DFT results

At the r2SCAN + transition-state theory with a kT/h prefactor level, HfO2/GaAs(110) interface with a nearby oxygen vacancy (0.0 Å into the GaAs from interface 1, the upper (110) face of GaAs against HfO2, total charge +1, reaction: H in the O vacancy → the vacancy + H on a nearby anion) (remark: one path at one site in one model; not checked against measurements) shows a lg(k_f/s⁻¹), ZPE-corrected, at 125 °C of -5.7, a lg(k_f/s⁻¹), ZPE-corrected, at 400 °C of 2.1, a log10 k_−1 (k_−1 in s⁻¹, reverse step, ZPE-corrected) at 125 °C of 8.2 and a log10 k_−1 (k_−1 in s⁻¹, reverse step, ZPE-corrected) at 400 °C of 10.3.
At the r2SCAN+rVV10 + transition-state theory with a kT/h prefactor level, a silicon dangling bond with two O back-bonds and one Si back-bond near the SiO2/Si(111) interface (1.4 Å into the amorphous SiO2 from interface 1, total charge 0, reaction: Si-H + HF → Si-F + H2) (remark: one path at one site in one model; not checked against measurements) shows a lg(k_f/s⁻¹), ZPE-corrected, at 125 °C of 2.1 and a lg(k_f/s⁻¹), ZPE-corrected, at 400 °C of 6.7.
At the RPBE + transition-state theory with a kT/h prefactor level, a normal Si-Si bond near the SiO2/Si0.25Ge0.75(001) interface (relaxed Si0.25Ge0.75) (0.7 Å into the Si0.25Ge0.75 from interface 2, total charge 0, reaction: Si-Si + HF → Si-F + H-Si) (remark: one path at one site in one model; an end point may not be fully relaxed; not checked against measurements) shows a lg(k_f/s⁻¹), ZPE-corrected, at 125 °C of -5.5, a lg(k_f/s⁻¹), ZPE-corrected, at 400 °C of 2.3, a log10 k_−1 (k_−1 in s⁻¹, reverse step, ZPE-corrected) at 125 °C of -5.2 and a log10 k_−1 (k_−1 in s⁻¹, reverse step, ZPE-corrected) at 400 °C of 2.4.
According to HISS + transition-state theory with a kT/h prefactor, oxygen vacancy (V_O) close to the interface between amorphous Al2O3 and amorphous SiO2 (5.2 Å into the amorphous Al2O3 from interface 1, total charge 0, reaction: among the atoms of the O vacancy + H2, a step that breaks Al-O, Al-H, Al-H, Al-O, Al-H and Al-O and forms Al-O, Al-O, Al-O and Al-H) (remark: one path at one site in one model; a more direct path may be much lower; not checked against measurements) has a lg(k_f/s⁻¹), ZPE-corrected, at 125 °C of 6.7 and a lg(k_f/s⁻¹), ZPE-corrected, at 400 °C of 9.4.
According to RPBE + transition-state theory with a kT/h prefactor, a near-interface Si dangling bond with three N back-bonds at Si3N4 on both polar faces of Al0.25Ga0.75N (1.0 Å into the amorphous Si3N4 from interface 2, the N face, (000-1), of Al0.25Ga0.75N against Si3N4, total charge 0, reaction: Si-H + HF → Si-F + H2) (remark: one path at one site in one model; not checked against measurements) has a lg(k_f/s⁻¹), ZPE-corrected, at 125 °C of -9.0, a lg(k_f/s⁻¹), ZPE-corrected, at 400 °C of 0.2, a log10 k_−1 (k_−1 in s⁻¹, reverse step, ZPE-corrected) at 125 °C of -5.6 and a log10 k_−1 (k_−1 in s⁻¹, reverse step, ZPE-corrected) at 400 °C of 2.2.
According to HISS + transition-state theory with a kT/h prefactor, an O vacancy near the SiO2/polar-Al0.25Ga0.75N interfaces (3.0 Å into the amorphous SiO2 from interface 1, the metal face, (0001), of Al0.25Ga0.75N against SiO2, total charge 0, reaction: Si-Si + a free H atom → Si• + H-Si, or a bridge of H) (remark: one path at one site in one model; not checked against measurements) has a lg(k_f/s⁻¹), ZPE-corrected, at 125 °C of 9.8, a lg(k_f/s⁻¹), ZPE-corrected, at 400 °C of 11.3, a log10 k_−1 (k_−1 in s⁻¹, reverse step, ZPE-corrected) at 125 °C of 4.9 and a log10 k_−1 (k_−1 in s⁻¹, reverse step, ZPE-corrected) at 400 °C of 8.4.
According to HISS + transition-state theory with a kT/h prefactor, an O vacancy near the interface of m-HfO2(001) on a-SiO2 (2.6 Å into the monoclinic HfO2 from interface 2, total charge +1, reaction: H in the O vacancy → the vacancy + H on a nearby anion) (remark: one path at one site in one model; not checked against measurements) has a lg(k_f/s⁻¹), ZPE-corrected, at 125 °C of -33.7, a lg(k_f/s⁻¹), ZPE-corrected, at 400 °C of -14.4, a log10 k_−1 (k_−1 in s⁻¹, reverse step, ZPE-corrected) at 125 °C of 7.7 and a log10 k_−1 (k_−1 in s⁻¹, reverse step, ZPE-corrected) at 400 °C of 10.0.
According to HSE06 + transition-state theory with a kT/h prefactor, a normal Al–O bond near the Al2O3/Si interface on the (001) face (1.8 Å into the amorphous Al2O3 from interface 1, the upper (001) face of Si against Al2O3, total charge 0, reaction: Al-O + H2 → Al-H + H-O) (remark: one path at one site in one model; not checked against measurements) has a lg(k_f/s⁻¹), ZPE-corrected, at 125 °C of -5.3, a lg(k_f/s⁻¹), ZPE-corrected, at 400 °C of 2.4, a log10 k_−1 (k_−1 in s⁻¹, reverse step, ZPE-corrected) at 125 °C of 7.0 and a log10 k_−1 (k_−1 in s⁻¹, reverse step, ZPE-corrected) at 400 °C of 9.6.
According to HSE06 + transition-state theory with a kT/h prefactor, an N vacancy near the interface of SiO2 on GaN(1-100) (6.2 Å into the GaN from interface 1, total charge +2, reaction: H in the N vacancy → the vacancy + H on a nearby anion) (remark: one path at one site in one model; a higher saddle may be missing; not checked against measurements) has a lg(k_f/s⁻¹), ZPE-corrected, at 125 °C of -15.5, a lg(k_f/s⁻¹), ZPE-corrected, at 400 °C of -3.7, a log10 k_−1 (k_−1 in s⁻¹, reverse step, ZPE-corrected) at 125 °C of 1.2 and a log10 k_−1 (k_−1 in s⁻¹, reverse step, ZPE-corrected) at 400 °C of 6.2.
At the r2SCAN + transition-state theory with a kT/h prefactor level, a Ge dangling bond (backed by three Si) near the interface of SiO2 on relaxed Si0.75Ge0.25(001) (0.5 Å into the Si0.75Ge0.25 from interface 2, total charge 0, reaction: Ge• + HF → Ge-F + H) (remark: one path at one site in one model; the released atom ends up bonded, not free; not checked against measurements) shows a lg(k_f/s⁻¹), ZPE-corrected, at 125 °C of -1.4 and a lg(k_f/s⁻¹), ZPE-corrected, at 400 °C of 4.7.
According to RPBE + transition-state theory with a kT/h prefactor, a germanium dangling bond back-bonded to three germanium atoms near the interface of GeO2 with Ge(001) (0.9 Å into the Ge from interface 1, total charge 0, reaction: Ge-H + HCl → Ge-Cl + H2) (remark: one path at one site in one model; not checked against measurements) has a lg(k_f/s⁻¹), ZPE-corrected, at 125 °C of -6.0, a lg(k_f/s⁻¹), ZPE-corrected, at 400 °C of 2.0, a log10 k_−1 (k_−1 in s⁻¹, reverse step, ZPE-corrected) at 125 °C of 1.2 and a log10 k_−1 (k_−1 in s⁻¹, reverse step, ZPE-corrected) at 400 °C of 6.2.
According to HISS + transition-state theory with a kT/h prefactor, an ordinary near-interface As–As bond in Al2O3/GaAs(001) (As-terminated substrate) (1.5 Å into the GaAs from interface 2, the lower As-terminated (001) face of GaAs against Al2O3, total charge 0, reaction: among the atoms of As-As + H2, a step that breaks As-As, As-H, As-H, O-Al and Al-H and forms As-H, As-H and As-H) (remark: one path at one site in one model; a more direct path may be much lower; an end point may not be fully relaxed; more than one step, with one saddle converged; r2SCAN's zero-point terms may not suit the hybrids; not checked against measurements) has a lg(k_f/s⁻¹), ZPE-corrected, at 125 °C of -1.1, a lg(k_f/s⁻¹), ZPE-corrected, at 400 °C of 4.9, a log10 k_−1 (k_−1 in s⁻¹, reverse step, ZPE-corrected) at 125 °C of -4.9 and a log10 k_−1 (k_−1 in s⁻¹, reverse step, ZPE-corrected) at 400 °C of 2.6.
At the HSE06 + transition-state theory with a kT/h prefactor level, a single O vacancy near where noncrystalline Al2O3 meets the (11-20) face of ZnO (2.3 Å into the ZnO from interface 1, total charge 0, reaction: the O vacancy + H2 → 2 H on its cations) (remark: one path at one site in one model; more than one step, with one saddle converged; not checked against measurements) shows a lg(k_f/s⁻¹), ZPE-corrected, at 125 °C of 11.0, a lg(k_f/s⁻¹), ZPE-corrected, at 400 °C of 12.0, a log10 k_−1 (k_−1 in s⁻¹, reverse step, ZPE-corrected) at 125 °C of -4.9 and a log10 k_−1 (k_−1 in s⁻¹, reverse step, ZPE-corrected) at 400 °C of 2.6.
According to HSE06 + transition-state theory with a kT/h prefactor, a V_O defect in the vicinity of the interface between HfO2/SiO2 and Si0.75Ge0.25(001) coherently strained to Si (0.3 Å into the Si0.75Ge0.25 from interface 1, the upper (001) face of Si0.75Ge0.25 against SiO2, total charge 0, reaction: Si-Si + NH3 → Si-NH2 + H-Si) (remark: one path at one site in one model; the molecule starts bonded to another atom; not checked against measurements) has a lg(k_f/s⁻¹), ZPE-corrected, at 125 °C of -32.9 and a lg(k_f/s⁻¹), ZPE-corrected, at 400 °C of -14.0.
According to r2SCAN + transition-state theory with a kT/h prefactor, a regular Ge-O bond near the interface of Al2O3 on Ge(001) (0.1 Å into the amorphous Al2O3 from interface 1, the upper (001) face of Ge against Al2O3, total charge 0, reaction: Ge-O + H2 → Ge-H + H-O) (remark: one path at one site in one model; not checked against measurements) has a lg(k_f/s⁻¹), ZPE-corrected, at 125 °C of 3.3, a lg(k_f/s⁻¹), ZPE-corrected, at 400 °C of 7.5, a log10 k_−1 (k_−1 in s⁻¹, reverse step, ZPE-corrected) at 125 °C of 6.9 and a log10 k_−1 (k_−1 in s⁻¹, reverse step, ZPE-corrected) at 400 °C of 9.6.
At the r2SCAN + transition-state theory with a kT/h prefactor level, an O vacancy near the interface of Al2O3 on GaN(0001) (4.8 Å into the amorphous Al2O3 from interface 1, the Ga face, (0001), of GaN against Al2O3, total charge +2, reaction: H in the O vacancy + H on a nearby anion → the vacancy + H2) (remark: one path at one site in one model; not checked against measurements) shows a lg(k_f/s⁻¹), ZPE-corrected, at 125 °C of 1.9, a lg(k_f/s⁻¹), ZPE-corrected, at 400 °C of 6.6, a log10 k_−1 (k_−1 in s⁻¹, reverse step, ZPE-corrected) at 125 °C of 10.4 and a log10 k_−1 (k_−1 in s⁻¹, reverse step, ZPE-corrected) at 400 °C of 11.7.
According to RPBE + transition-state theory with a kT/h prefactor, silicon dangling bond with two Si neighbors and one O neighbor, near the interface between Si(001) and HfO2 (0.6 Å into the Si from interface 2, the lower (001) face of Si against HfO2, total charge 0, reaction: among the atoms of Si-F + H2O, a step that breaks Si-F, Hf-O, O-Hf, Hf-O and O-H and forms Si-O, O-Hf, O-H, Hf-F and Hf-O) (remark: one path at one site in one model; a more direct path may be much lower; an end point may not be fully relaxed; not checked against measurements) has a lg(k_f/s⁻¹), ZPE-corrected, at 125 °C of -10.0 and a lg(k_f/s⁻¹), ZPE-corrected, at 400 °C of -0.4.
According to HSE06 + transition-state theory with a kT/h prefactor, an unbroken Si-O bond near the Al2O3-on-4H-SiC(0001) interface (0.0 Å into the amorphous Al2O3 from interface 1, the Si face, (0001), of 4H-SiC against Al2O3, total charge 0, reaction: Si-O + H2 → Si-H + H-O) (remark: one path at one site in one model; not checked against measurements) has a lg(k_f/s⁻¹), ZPE-corrected, at 125 °C of -16.2, a lg(k_f/s⁻¹), ZPE-corrected, at 400 °C of -4.1, a log10 k_−1 (k_−1 in s⁻¹, reverse step, ZPE-corrected) at 125 °C of -0.2 and a log10 k_−1 (k_−1 in s⁻¹, reverse step, ZPE-corrected) at 400 °C of 5.4.
At the HISS + transition-state theory with a kT/h prefactor level, an unsaturated bond on a Ga atom bonded to three N atoms, close to the interface of HfO2 on GaN(0001) (0.7 Å into the GaN from interface 1, the Ga face, (0001), of GaN against HfO2, total charge 0, reaction: Ga• + HF → Ga-F + H) (remark: one path at one site in one model; the released atom ends up bonded, not free; not checked against measurements) shows a lg(k_f/s⁻¹), ZPE-corrected, at 125 °C of 5.2 and a lg(k_f/s⁻¹), ZPE-corrected, at 400 °C of 8.6.
At the r2SCAN+rVV10 + transition-state theory with a kT/h prefactor level, an Ga3≡N• dangling bond near the Al2SiO5/GaN(0001) interface (1.0 Å into the GaN from interface 2, the N face, (000-1), of GaN against Al2SiO5, total charge 0, reaction: N-H + H′2 → N-H′ + HH′) (remark: one path at one site in one model; not checked against measurements) shows a lg(k_f/s⁻¹), ZPE-corrected, at 125 °C of -13.6, a lg(k_f/s⁻¹), ZPE-corrected, at 400 °C of -2.5, a log10 k_−1 (k_−1 in s⁻¹, reverse step, ZPE-corrected) at 125 °C of -13.6 and a log10 k_−1 (k_−1 in s⁻¹, reverse step, ZPE-corrected) at 400 °C of -2.5.
According to HISS + transition-state theory with a kT/h prefactor, an ordinary near-interface O atom in the a-Al2O3/SnO(001) system (3.8 Å into the amorphous Al2O3 from interface 2, total charge +1, reaction: O-H → H on another O, sought towards the channel's middle) (remark: one path at one site in one model; an end point may not be fully relaxed; not checked against measurements) has a lg(k_f/s⁻¹), ZPE-corrected, at 125 °C of 1.6 and a lg(k_f/s⁻¹), ZPE-corrected, at 400 °C of 6.4.
According to r2SCAN + transition-state theory with a kT/h prefactor, a Ge dangling bond (backed by two Si and one Ge) near the interface of SiO2 on relaxed Si0.5Ge0.5(001) (0.9 Å into the Si0.5Ge0.5 from interface 1, total charge 0, reaction: Ge-H + H′2 → Ge-H′ + HH′) (remark: one path at one site in one model; HSE06 and r2SCAN have different tops; the same calculation in HSE06 missed its lab check) has a lg(k_f/s⁻¹), ZPE-corrected, at 125 °C of -29.6, a lg(k_f/s⁻¹), ZPE-corrected, at 400 °C of -12.0, a log10 k_−1 (k_−1 in s⁻¹, reverse step, ZPE-corrected) at 125 °C of -29.6 and a log10 k_−1 (k_−1 in s⁻¹, reverse step, ZPE-corrected) at 400 °C of -12.0.
At the HSE06 + transition-state theory with a kT/h prefactor level, silicon dangling bond with two Si neighbors and one O neighbor, near the interface between Si(001) and HfSiO4 (0.7 Å into the Si from interface 1, the upper (001) face of Si against HfSiO4, total charge 0, reaction: Si-H → H in one of that atom's back bonds) (remark: one path at one site in one model; this method missed its lab check) shows a lg(k_f/s⁻¹), ZPE-corrected, at 125 °C of -12.5 and a lg(k_f/s⁻¹), ZPE-corrected, at 400 °C of -1.9.
According to HISS + transition-state theory with a kT/h prefactor, a regular Si–O bond near the a-SiO2/β-Ga2O3(-201) interface (1.7 Å into the amorphous SiO2 from interface 1, total charge 0, reaction: Si-O + H2 → Si-H + H-O) (remark: one path at one site in one model; the bonds that change differ from those named; an end point may not be fully relaxed; more than one step, with one saddle converged; the reactants have a lower arrangement; not checked against measurements) has a lg(k_f/s⁻¹), ZPE-corrected, at 125 °C of -2.3 and a lg(k_f/s⁻¹), ZPE-corrected, at 400 °C of 4.1.